## In3Ga2As4Sb in Cm, (010) surface, 8.5 Å film
vdW-DF3-opt2 results
EA: 4.20 eV

## mercury zinc telluride HgZn₂Te₃ in #44, (010)-oriented surface, 19.7 Å film
DFT (LDA) results
EA: 4.51 eV

## ScSeS in #2, (100)-oriented surface, 11.2 Å film
DFT-HSE06 results
remark: doubtful: the k-mesh, or the interpolation on it, may be too coarse
EA: 3.70 eV

## RbNiBr₃ (rubidium nickel tribromide) in #194, (101̄0)-oriented surface, 12.5 Å film
DFT-HSE06 results
remark: not the ground state
EA: 2.81 eV

## MgAs₂O₆ in #162, (112̄0)-oriented surface, 7.2 Å film
DFT (LDA) results
EA: 5.88 eV

## GdNbO4 in C2/c, (010) surface, 5.5 Å film
DFT-PBEsol results
EA: 4.27 eV

## AlSiP₃ in #62, (001)-oriented surface, 6.1 Å film
DFT-PBEsol results
EA: 4.04 eV

## RbZnP in P63/mmc, (11-20) surface, 4.1 Å film
r²SCAN+D4 results
EA: 1.38 eV

## ordered HfS₀.₅Se₁.₅, two-dimensional (2D) nanosheet
DFT-PBEsol results
EA: 5.12 eV

## V₂Pt₃S₃Se₇, two-dimensional (2D) nanosheet
HSEsol results
remark: doubtful
EA: 4.98 eV

## cesium indium bromide CsInBr₃ in #225, (110)-oriented surface, 16.1 Å film
DFT-HSE06 results
EA: 4.01 eV

## mercury zinc selenide HgZn₂Se₃ in #9, (010)-oriented surface, 6.2 Å film
DFT-r2SCAN results
EA: 4.02 eV

## Mg2SiO4 in Fddd, (001) surface, 13.5 Å film
DFT-HSE06 results
EA: 2.80 eV

## thallium copper tin selenide Tl₂Cu₂SnSe₄ in #42, (110)-oriented surface, 12.0 Å film
DFT (LDA) results
EA: 4.75 eV

## KICl₂ (potassium dichloroiodate) in #194, (112̄0)-oriented surface, 12.5 Å film
DFT-r2SCAN results
EA: 3.65 eV

## antifluorite Li2S in Fm-3m, (110) surface, 22.1 Å film
DFT-r2SCAN results
EA: 1.74 eV